tricalcium tungstate [R-3, #148]; r2SCAN+rVV10; density ρ 4.84 g/cc; energy relative to competing phases -52 meV atom⁻¹; cohesive energy of the solid 6.31 eV per atom
B20 osmium monosilicide; DFT-r2SCAN; density ρ 13.47 g/cc; energy relative to competing phases -2 meV atom⁻¹; cohesive energy of the solid 6.77 eV per atom [experiment: density = 13.71 g/cm³ (FeSi type)]
NbCoSi [F-43m, #216]; DFT-r2SCAN; density ρ 6.81 g/cc; energy relative to competing phases 66 meV atom⁻¹; cohesive energy of the solid 5.90 eV per atom
HfTiIr2Pt4 [I4/mmm, #139]; DFT-r2SCAN; density ρ 18.91 g/cc; energy relative to competing phases 65 meV atom⁻¹; cohesive energy of the solid 6.93 eV per atom; density of states at the Fermi energy 0.62 per eV per atom
Sr8CuCoFe6O24 [Pm-3m]; DFT-r2SCAN; density ρ 5.74 g/cc; energy relative to competing phases 14 meV atom⁻¹; cohesive energy of the solid 5.14 eV per atom; density of states at the Fermi energy 0.25 per eV per atom
CoRhGa2 [Fm-3m, #225]; DFT-PBEsol; density ρ 9.98 g/cc; energy relative to competing phases 38 meV atom⁻¹; density of states at the Fermi energy 0.43 per eV per atom
Nb5N6 [P3112, #151]; DFT-r2SCAN; density ρ 7.41 g/cc; energy relative to competing phases 74 meV atom⁻¹; cohesive energy of the solid 6.75 eV per atom; density of states at the Fermi energy 0.35 per eV per atom
KTaMoSe4 [Pmm2, #25]; r2SCAN+rVV10; density ρ 6.17 g/cc; cohesive energy of the solid 4.77 eV per atom
Th2Ta2O9 [C2221]; DFT-r2SCAN; density ρ 9.60 g/cc; energy relative to competing phases 26 meV atom⁻¹; cohesive energy of the solid 7.69 eV per atom
Y4N2Te3 [Pnnm, #58]; DFT-r2SCAN; density ρ 5.44 g/cc; cohesive energy of the solid 5.39 eV per atom
Y2CuAu3 [Cm, #8]; DFT-r2SCAN; density ρ 11.21 g/cc; cohesive energy of the solid 4.48 eV per atom; density of states at the Fermi energy 0.403 per eV per atom
Nb3Co4Be7B [Fm-3m]; DFT-r2SCAN; density ρ 6.41 g/cc; cohesive energy of the solid 5.02 eV per atom; density of states at the Fermi energy 0.372 per eV per atom
TiW2Cr2Co5Ge5 [Imm2, #44]; DFT-r2SCAN; density ρ 9.08 g/cc; energy relative to competing phases 81 meV atom⁻¹; cohesive energy of the solid 4.85 eV per atom; density of states at the Fermi energy 0.12 per eV per atom
TiHg [P4/nmm, #129], non-spin-polarized; DFT-r2SCAN; density ρ 10.86 g/cc; cohesive energy of the solid 2.61 eV per atom; density of states at the Fermi energy 0.713 per eV per atom
KNa3Pd10P20 [P-1]; DFT-r2SCAN; density ρ 5.02 g/cc; energy relative to competing phases 36 meV atom⁻¹; cohesive energy of the solid 3.81 eV per atom
Fe3Co [P4/mmm, #123]; DFT-r2SCAN; density ρ 8.17 g/cc; energy relative to competing phases -1 meV atom⁻¹; density of states at the Fermi energy 0.32 per eV per atom